Computed values

According to r2SCAN, an O atom (bonded to 2 In and 1 Ga at 1.86 to 2.19 Å) in low-density a-InGaZnO4 (ρ = 5.24 g/cm³) (undefected host, quenched structure no. 8) (remark: such values missed their lab check; a learned potential made the glass) has a quadrupole coupling C_Q of ¹⁷O of 4.06 MHz and a field-gradient asymmetry η of 0.74.

According to LAK on r²SCAN geometries, an O atom (bonded to 1 In, 1 Ga and 2 Zn at 1.86 to 2.44 Å) in amorphous phase of In-Ga-Zn-O with 1:3:6 cation stoichiometry (undefected host, quenched structure no. 3) (remark: such values missed their lab check; a learned potential made the glass) has a quadrupole coupling C_Q of ¹⁷O of -2.04 MHz.

At the HSE06 on r²SCAN geometries level, an O atom (bonded to 1 In, 1 Ga and 2 Zn; 3.05 Å from the defect) at interstitial H (charge -1; as H on metal; nearest metals Zn at 1.7 Å, Zn at 1.7 Å, In at 2.8 Å, Ga at 3.0 Å and Zn at 3.4 Å) in amorphous phase of In-Ga-Zn-O with 1:1:4 cation stoichiometry (remark: such values missed their lab check; a learned potential made the glass; usually not the lowest form at this charge) shows a quadrupole coupling C_Q of ¹⁷O of 2.02 MHz.

According to HSE06 on r²SCAN geometries, an O atom (bonded to 2 In and 1 Ga; 2.73 Å from the defect) at interstitial H (charge -1; as H on metal; nearest metals In at 1.8 Å, In at 2.0 Å, Ga at 2.8 Å, Zn at 3.3 Å and Zn at 3.4 Å) in amorphous phase of In-Ga-Zn-O with 4:2:3 cation stoichiometry (remark: such values missed their lab check; a learned potential made the glass; usually not the lowest form at this charge; includes a lasting rearrangement of the glass) has a quadrupole coupling C_Q of ¹⁷O of 5.37 MHz.

According to LAK on r²SCAN geometries, an O atom (bonded to 4 In at 2.17 to 2.30 Å) in amorphous In-Ga-Zn oxide (In:Ga:Zn = 10:1:1) (defect-free, quenched sample 4) (remark: such values missed their lab check; a learned potential made the glass) has a quadrupole coupling C_Q of ¹⁷O of 2.01 MHz.

At the LAK on r²SCAN geometries level, an O atom (bonded to 3 Ga; 3.79 Å from the defect) at interstitial H (charge +1; as a hydroxyl; nearest metals Ga at 2.4 Å, Ga at 2.5 Å, In at 2.5 Å, Ga at 2.8 Å and Ga at 2.9 Å) in amorphous oxide of In and Ga in the atomic ratio 1:5 (remark: such values missed their lab check; a learned potential made the glass) shows a quadrupole coupling C_Q of ¹⁷O of 5.70 MHz.

At the r2SCAN level, an O atom (bonded to 2 In and 2 Ga; 3.11 Å from the defect) at an O vacancy (charge 0; the missing O was bonded to 3 Ga; nearest metals Ga at 1.6 Å, Ga at 1.6 Å, Ga at 2.4 Å, Ga at 3.2 Å and Zn at 3.4 Å) in amorphous phase of In-Ga-Zn-O with 1:2:1 cation stoichiometry (remark: such values missed their lab check; a learned potential made the glass) shows a quadrupole coupling C_Q of ¹⁷O of -3.41 MHz and a field-gradient asymmetry η of 0.31.

At the HSE06 on r²SCAN geometries level, an O atom (bonded to 3 In and 1 Zn; 3.82 Å from the defect) at interstitial H (charge +1; as a hydroxyl; nearest metals In at 2.3 Å, Zn at 2.5 Å, In at 2.6 Å, In at 2.6 Å and In at 2.9 Å) in amorphous In-Zn oxide (In:Zn = 1:1) (remark: such values missed their lab check; a learned potential made the glass) shows a quadrupole coupling C_Q of ¹⁷O of -2.30 MHz.

According to LAK on r²SCAN geometries, an O atom (bonded to 3 In and 1 Ga at 1.93 to 2.22 Å) in amorphous oxide of In and Ga in the atomic ratio 3:1 (undefected host, quenched structure no. 3) (remark: such values missed their lab check; a learned potential made the glass) has a quadrupole coupling C_Q of ¹⁷O of -3.39 MHz.

At the r2SCAN level, an O atom (bonded to 2 Ga and 1 Zn; 2.69 Å from the defect) at interstitial H (charge -1; as H on metal; nearest metals Ga at 1.5 Å, Zn at 2.5 Å, In at 2.5 Å, Ga at 3.0 Å and Zn at 3.4 Å) in amorphous phase of In-Ga-Zn-O with 1:3:2 cation stoichiometry (remark: such values missed their lab check; a learned potential made the glass; usually not the lowest form at this charge) shows a quadrupole coupling C_Q of ¹⁷O of 3.38 MHz and a field-gradient asymmetry η of 0.15.

According to r2SCAN, an O atom (bonded to 3 In and 1 Ga; 3.75 Å from the defect) at interstitial H (charge -1; as a hydroxyl; nearest metals Ga at 2.4 Å, In at 2.6 Å, Ga at 2.9 Å, Ga at 3.0 Å and Ga at 3.1 Å) in amorphous In-Ga oxide (In:Ga = 1:1) (remark: such values missed their lab check; a learned potential made the glass; metals trap two of the electrons, and in HSE06 such forms are almost never as stable as charge +1; includes a lasting rearrangement of the glass) has a quadrupole coupling C_Q of ¹⁷O of -2.20 MHz and a field-gradient asymmetry η of 0.38.

At the LAK on r²SCAN geometries level, an O atom (bonded to 3 In at 2.12 to 2.15 Å) in amorphous In-Ga-Zn oxide (In:Ga:Zn = 3:1:1) (defect-free, quenched sample 3) (remark: such values missed their lab check; a learned potential made the glass) shows a quadrupole coupling C_Q of ¹⁷O of 4.25 MHz.